compound; space group; case; functional; remark; A_iso(⁶⁹Ga) [MHz]; b(⁶⁹Ga) (axial hf term, A∥ = a + 2b) [MHz]
wurtzite GaN; P63mc; Al on Ga's site next to a vacancy of Ga, charge -2, spin 1/2, about C1 symmetry, nucleus: Ga with 4 N at 1.94 to 1.96 Å, 4.74 Å from the atom with the most spin; DFT-HSE06; the isotropic part lacks core polarization; 7.14; 1.85
beta-gallium sesquioxide; -; substitutional chromium on the gallium site (Cr(Ga)), charge +1, spin 1, on the Ga site with 6 O at a mean 2.00 Å, about Cs symmetry, nucleus: Ga with 4 O at 1.82 to 1.89 Å, 3.32 Å from the atom with the most spin, mean of 2 alike; r²SCAN on HSE06 geometries; "the isotropic part lacks core polarization; in a test radical the isotropic part was over 25% off the all-electron value"; 22.1; 1.35
monoclinic indium gallium zinc oxide (InGaZnO4); P2/m; substitutional lithium on the zinc site (Li(Zn)), Ga and Zn ordered in rows, charge +1, spin 1, about C1 symmetry, nucleus: Ga with 4 O at 1.84 to 1.87 Å, 2.66 Å from the atom with the most spin; DFT-HSE06; the isotropic part lacks core polarization; -17.7; -0.27